First-principles data

formula	symmetry	system	theory	remark	ionization potential [eV]	experiment
rhombohedral AlInS3(11-20) slab	R3c, #161	d_slab = 12.7 Å	PBE	-	6.38	-
alpha-SnO	-	two-dimensional structure, 4 monolayers	PBEsol+D3	-	4.13	SnO (P4/nmm): ionisation energy = 4.65 eV (film, p-type, measured in air, photoelectron spectroscopy in air)
CuPt-ordered Ga2AsSb	R3m	(11-20) surface, 6.3 Å film	r²SCAN	-	4.93	-
monoclinic MgCaH4(100) slab	P2_1/m, #11	d_slab = 11.5 Å	SCAN	-	6.13	-
zinc blende BP(110) slab	-	d_slab = 6.4 Å	HSE06	-	6.30	-
PbS	-	(110)-oriented film, thickness ~8 Å, Zn replacing the outermost Pb atoms	HSE06	-	6.01	-
tetragonal BiCuOTe(100) slab	P4/nmm, #129	d_slab = 8.0 Å	PBEsol	-	3.80	-
Na2InGa3O6	-	sheet	HSEsol	doubtful	4.84	-
wurtzite GaN(10-10) slab	-	d_slab = 8.3 Å	PBEsol+D3	-	5.90	GaN (P63mc): ionisation energy = 7.5 eV (p-type; sum of electron affinity and band gap)
Ga2In2Te3Se	-	two-dimensional structure	PBEsol	doubtful	5.39	-
wurtzite CuI(10-10) slab	-	d_slab = 7.4 Å	PBE	-	4.69	CuI (F-43m): ionisation energy = 6 eV (photoemission threshold)
hexagonal MoSeTe	P6_3mc, #186	two-dimensional structure, 1 monolayer	LDA	doubtful	5.00	-
ZrHf2S6	-	two-dimensional structure	PBE	-	6.33	-
TaNbO5	P21/m	(010) surface, 9.6 Å film	HSE06@PBE	-	7.36	-
α-PbO	P4/nmm, #129	two-dimensional structure, 3 monolayers	PBE0@PBE	-	5.24	-
monoclinic ordered GeS0.2Te0.8(010) slab	Cm, #8	d_slab = 6.1 Å	HSE06	-	4.89	-